Computed values

Calculations on trigonal LaCeO3 (P3m1, No. 156) (+2.4% biaxial strain in the (0001) plane, other dimensions held) with DFT (PBEsol) yield a magnetic moment per atom of 0.2 μB/atom. Calculations on Heusler MnRu2Si (Fm-3m) (+3% biaxial strain in the (001) plane, other dimensions held) with DFT (r2SCAN) yield a magnetic moment per atom of 0.8 μB/atom. Calculations on triclinic H12CuPbN2O6 (P-1, No. 2) with vdW-DF-C09 yield a magnetic moment per atom of 0.0 μB/atom. Calculations on cubic MnNi3 (Pm-3m, No. 221) (+1.6% biaxial strain in the (110) plane) with DFT (PBE) yield a magnetic moment per atom of 1.1 μB/atom. As measured, unstrained MnNi3 (Cu3Au type (L1_2), Pm-3m) has a saturation moment per atom of 1.02 μB. Calculations on trigonal WV3Se2Te6 (P3m1, No. 156) with DFT (PBE) yield a magnetic moment per atom of 0.2 μB/atom. With rSCAN, we obtain for tetragonal MnFePd3Ni3 (P4mm, No. 99) a magnetic moment per atom of 1.3 μB/atom. With DFT (LDA), we obtain for monoclinic MgP2TiSe6 (C2, No. 5) (remark: not the ground state) a magnetic moment per atom of 0.1 μB/atom. Calculations on cubic BaMnWSiO6 (F-43m, No. 216) with DFT (PBE) yield a magnetic moment per atom of 0.4 μB/atom.